Calculated properties

Calculations on ordered In0.5Ga0.5S (space group P4/mmm, no. 123) with SCAN (remark: doubtful) yield an average Fermi velocity of 8.424 10⁵ m/s.